Computed values

r²SCAN+D3(BJ) run on Fe2NiTe2 (Ibam, No. 72), ultrathin sheet, layer count 1 finished: magnetization M = 1.41 μB/atom
HSE06 run on Ru4Ir4Co, slab model of the (100) surface, ca. 8 Å thick, in the ordered crystal's own setting, outermost Ir sites occupied by Pt (remark: doubtful) finished: vacuum work function = 4.48 eV
LDA run on Pd2Ag7 (P-31m), (10-10) surface, 17.0 Å film (remark: doubtful: it includes the strain energy of another functional's geometry) finished: specific surface energy = 1.70 J m-2
HSE06 run on (100) CdSbP surface (C2, No. 5), film 8.8 angstroms in thickness finished: ionisation energy = 5.17 eV
BEEF-vdW run on AlB2-type yttrium diboride (P6/mmm, No. 191), B-site Cl, substituted fraction x = 1/16 (remark: doubtful) finished: substitution energy = 0.98 eV
r2SCAN run on Ba2SnBiO6 (Fm-3m), Fe substituting for Bi, 1 in 4 (remark: doubtful) finished: substitution energy = -0.95 eV
r²SCAN+rVV10 run on Mo2V2S5Te3 (P3m1, No. 156) finished: mean density of states in a window of roughly ±0.4 eV centred on E_F = 0.313 states/eV per atom, spin polarisation of the electronic states near the Fermi level = -3.02 %, largest on-site spin moment = 1.145 Bohr magnetons
r²SCAN+SOC run on Ta3Nb5 (Im-3m, No. 229) finished: formation enthalpy = 0.00 eV per atom